* FePt [C2/m, No. 12]: DFT (PBE) a-axis lattice constant 4.725 Å, b 2.728 Å, cell length c 4.656 Å